DFT results

With GGA-PBEsol, we obtain for SrBi2ZrO6 (R-3) (on the lattice of CaBi2ZrO6) a lowest zone-center optical phonon frequency (negative if imaginary) of 96.04 1/cm, a one-third of the trace of the high-frequency dielectric tensor of 5.488, a static refractive index n(0) averaged over directions of 2.343 and a signed birefringence (n_ε − n_ω) of -0.025.
Calculations on Ga3AlAs2Sb2 (Pmm2) (+1.6% biaxial strain in the (100) plane, other dimensions held) with r²SCAN yield a lowest zone-center optical phonon frequency (negative if imaginary) of 55.21 1/cm.